Computed values

r²SCAN run on Y₃₂RhBi₁₅Sb₁₆ (100) [No. 221] (remark: on the Y8RhBi6Sb side of (100), next to Rh and Y, at a higher saddle than the lowest, with the bond at 1.22 Å) finished: r²SCAN transition state energy for dissociative chemisorption of N₂ = 0.02 eV
r²SCAN run on Ta₃GeSi₅ (201) [No. 5] (remark: on (201), next to Ta, at a higher saddle than the lowest, with the bond at 1.30 Å) finished: r²SCAN transition state energy for dissociative chemisorption of N₂ = 0.71 eV
r²SCAN run on Sc₃₂RuBi₁₅Sb₁₆ (100) [No. 221] (remark: on the Sc8RuBi6Sb side of (100), next to Ru and Sc, at a higher saddle than the lowest, with the bond at 1.16 Å) finished: r²SCAN transition state energy for dissociative chemisorption of N₂ = -0.25 eV
r²SCAN run on FeBe₂ (0001) [No. 156] (remark: on the first side of (0001), next to Be, at a higher saddle than the lowest, with the bond at 1.90 Å) finished: r²SCAN transition state energy for dissociative chemisorption of N₂ = 0.50 eV
r²SCAN run on LaSn (410) [No. 62] (remark: on (410), next to La, at a higher saddle than the lowest, with the bond at 1.22 Å) finished: r²SCAN transition state energy for dissociative chemisorption of N₂ = 0.31 eV